DFT results

When Co3AgAu2Sb6 (space group R-3) is calculated with PET-OMat-S (machine-learned potential), the energy of formation is -0.09 eV/atom.
When Cu₂Ru (space group No. 164) is calculated with HSE06 hybrid DFT (remark: doubtful: it includes the strain energy of another functional's geometry), the energy of formation is 0.24 eV/atom.
When PtSSe (space group I212121) is calculated with DFT (PBEsol), the energy of formation is 0.08 eV/atom.
We ran vdW-DF-cx on Hf₅S₆Te₄ (space group No. 156) (remark: doubtful: it includes the strain energy of another functional's geometry) and found that its energy of formation is -1.41 eV/atom.
When BiSc₃Te₂ (space group No. 71) is calculated with r2SCAN meta-GGA, the energy of formation is -1.15 eV/atom.
We ran HSE06 hybrid DFT on Cd₃S₂Se (space group No. 160) and found that its energy of formation is -0.77 eV/atom.
We ran r2SCAN+SOC on TaBaP₂ (space group No. 166) and found that its energy of formation is -0.91 eV/atom.
We ran HSE06 hybrid DFT on GaAuS₂ (space group No. 122) and found that its energy of formation is -0.44 eV/atom.
When Ga₄Zn₅Au (space group No. 166) is calculated with SG4 (remark: doubtful: it includes the strain energy of another functional's geometry), the energy of formation is -0.02 eV/atom.
When PbBa₄O₅ (space group No. 79) is calculated with SevenNet-0 (machine-learned potential), the energy of formation is -2.28 eV/atom.
When ZnIn₅ (space group No. 51) is calculated with MACE-MPA-0 (machine-learned potential), the energy of formation is 0.04 eV/atom.
When Al₂CdNi₃ (space group No. 123) is calculated with DFT-LDA (remark: doubtful: it includes the strain energy of another functional's geometry), the energy of formation is -0.49 eV/atom.
We ran PET-MAD-S 1.6 (machine-learned potential) on Sn₃Pd₁₂Sb (space group No. 42) and found that its energy of formation is -0.47 eV/atom.
We ran PET-MAD-S 1.6 (machine-learned potential) on TaLiTe₂ (space group No. 194) and found that its energy of formation is -0.67 eV/atom.
When CuNaRbP (space group No. 11) is calculated with r2SCAN meta-GGA, the energy of formation is -0.41 eV/atom.
We ran HSE06+D3(BJ) on Pt₅SSe₄Te₅ (space group No. 156) (remark: doubtful: it includes the strain energy of another functional's geometry) and found that its energy of formation is -0.44 eV/atom.
We ran r2SCAN meta-GGA on BaGe2 (space group P-3m1) and found that its energy of formation is -0.61 eV/atom.
When AgCo (space group No. 166) (FM state) is calculated with mBEEF (remark: doubtful: it includes the strain energy of another functional's geometry), the energy of formation is 0.37 eV/atom.
We ran revTPSS on B7Bi3As2Sb2 (space group R3m) (remark: doubtful: it includes the strain energy of another functional's geometry) and found that its energy of formation is 0.56 eV/atom.
When In3Ga2As2Sb3 (space group Cm) is calculated with vdW-DF2 (remark: doubtful: it includes the strain energy of another functional's geometry), the energy of formation is -0.10 eV/atom.
We ran PET-OMat-S (machine-learned potential) on ZnIr₃La₄ (space group No. 25) and found that its energy of formation is -0.64 eV/atom.
We ran WC on Ca₂Ba₂Sb₂Se (space group No. 139) and found that its energy of formation is -1.40 eV/atom.
When CrSiO3 (space group Pmma) is calculated with SOGGA (remark: not the ground state; doubtful: it includes the strain energy of another functional's geometry), the energy of formation is -2.13 eV/atom.
We ran HSE06 hybrid DFT on Al₂InB₂As₅ (space group No. 1) (ordered, space group P1, 63% unlike pairs) and found that its energy of formation is -0.20 eV/atom.